| crystal | space group | functional | result |
|---|---|---|---|
| niobium molybdenum oxide (NbMoO4) | No. 109 | r2SCAN meta-GGA | total magnetic moment per atom 0.0 μ_B/atom |
| rubidium cobalt oxide (RbCo2O4) | No. 9 | r2SCAN+U | max. atomic moment 2.88 μ_B; μ_0M_s 0.10 T; energetic preference for ferromagnetism over the lowest-lying alternative ordering -451 meV per magnetic atom |